First-principles data

a bilayer of MoSSe (S-Mo-Se from the bottom) in AbA CaC stacking, sites lettered from the bottom, anions in capitals by optB86b-vdW (remark: not checked against measurements; sensitive to the choice of valence shells) => energy relative to AbA BcB stacking 7.57 meV per unit cell, vdW gap d_vdW (atomic plane to atomic plane) 3.132 Å